## LaMg4Ba3 in P4/mmm, tetragonal, Ca substituting for La (Ca(La)), sublattice concentration 1/4
r²SCAN results
unit-cell parameter a: 4.247 Å
c-axis length: 17.34 Å
average nearest-neighbor distance at the 8-coordinate dopant site: 3.455 Å
change in cell volume per atom: 0.258 %

## CaPd6As4 in P-6m2
TM results
average DOS within approximately ±0.4 eV of the Fermi level: 0.534 states/eV per atom

## Cd2Pb8SeS5Te4 in Cm, monoclinic
HSE12 results
remark: doubtful: it includes the strain energy of another functional's geometry
Pb4CdSe3Te2–Pb4CdS3Te2 mixing energy (R-3m endmembers as reference): -1.078 meV per atom

## Sc4IrCu2In in R-3m, neutral Ir vacancy, 32-atom cell
SOGGA results
average DOS within approximately ±0.4 eV of the Fermi level: 0.747 states/eV per atom

## NbTi2Sb, slab model of the (110) surface, ~10 Å thick, indexed on the ordered crystal's axes, outermost Sb replaced by P
HSE06 results
vacuum work function: 3.99 eV

## (010)-oriented KRbC2 surface in Pnma, orthorhombic, 5.7-Å-thick slab
r2SCAN+D3(BJ)-ATM results
ionization potential: 3.49 eV

## (110)-oriented NiK2O2 surface in I4/mmm, tetragonal, 11.1-Å-thick slab
HISS results
magnetic moment: 0.40 μ_B/atom

## Ag2Pt3, slab model of the (0001) surface, roughly 12 Å in thickness, outermost Pt sites occupied by Ni
r²SCAN results
magnetic moment: 0.32 μ_B/atom

## Heusler AlCo2Ti, Ta substituting for Co (Ta(Co)), with 12.5% tantalum
r²SCAN results
remark: doubtful
total magnetization of the cell: 6.02 μ_B

## (11-20)-oriented Ni2BaGe surface in R-3m, rhombohedral, 8.2-Å-thick slab
HSE06 results
computed Eg: 0.00 eV

## Pd2PtFe9 in P-3m1, trigonal
PBEsol+DMFT results
maximum long-time d-shell magnetic moment in the paramagnetic phase: 2.081 μ_B
max. instantaneous d moment: 2.532 μ_B

## Rh5InAl4 in P4/mmm, Zn substituting for Al (site 1 of 2), 1 in 16
rev-vdW-DF2 results
remark: doubtful: it includes the strain energy of another functional's geometry
substitution energy E_sub: 1.09 eV

## C7NH3S in P1, triclinic
optB88-vdW results
remark: doubtful: this method may have relaxed the cell to another structure than the given one
computed Eg: 1.43 eV

## (010)-oriented AlCo2Zr2 surface in Immm, orthorhombic, 10.4-Å-thick slab
EAM (force field) results
surface energy σ: 1.55 J/m2

## (010)-oriented La3NPBi surface in P21/m, monoclinic, 4.3-Å-thick slab
PBEsol results
surface energy σ: 0.78 J/m2

## Sc6PtTe2 in P31m, neutral Sc vacancy (12-fold site), 27-atom cell
r²SCAN results
average nearest-neighbor outward relaxation at the defect site: -0.090 Å
largest displacement of a host atom: 0.315 Å

## Al2GaSc2N5 in Imm2, orthorhombic, neutral Ga vacancy defect (v(Ga)), periodic cell with 50 atoms
HISS results
computed HOMO-LUMO energy gap ΔEHL: 0.871 eV
total magnetization of the cell: 3 μ_B
largest single-site spin moment (m_max): 0.686 μ_B

## (10-10)-oriented PdRhAs surface in P-62m, hexagonal, 5.6-Å-thick slab
r2SCAN+D3(BJ) results
surface energy σ: 1.93 J/m2

## Rh2SmB2C in I4/mmm, tetragonal
PBEsol+U results
average DOS within approximately ±0.2 eV of the Fermi level: 0.402 states/eV per atom
spin polarization P close to the Fermi level: 5.52 %
largest single-site spin moment (m_max): 5.062 μ_B

## paramontroseite vanadium dioxide in Pnma, orthorhombic, Ru substituting for vanadium (Ru(V)), with 12.5% ruthenium
MS-B86bl results
remark: doubtful
average DOS within approximately ±0.4 eV of the Fermi level: 0.356 states/eV per atom
spin polarization P close to the Fermi level: 89.38 %
total magnetization of the cell: 5.002 μ_B
largest single-site spin moment (m_max): 1.179 μ_B

## AgPtLa2Mg4 in Amm2, orthorhombic, neutral La vacancy defect (v(La)) (next to 3 Ag and 10 Mg), periodic cell with 32 atoms
r²SCAN results
average DOS within approximately ±0.4 eV of the Fermi level: 0.564 states/eV per atom

## (101)-oriented AlNiHf4 surface in P4/mcc, tetragonal, 4.1-Å-thick slab
r²SCAN results
average DOS within approximately ±0.2 eV of the Fermi level: 0.852 states/eV per atom

## (100)-oriented ZnNiCoTi surface in I-4m2, tetragonal, 7.7-Å-thick slab
SCAN+rVV10 results
remark: doubtful: it includes the strain energy of another functional's geometry
surface energy σ: 2.65 J/m2

## LaIrGe in P213, (001) surface, 12.9 Å film
r²SCAN results
surface energy σ: 1.32 J/m2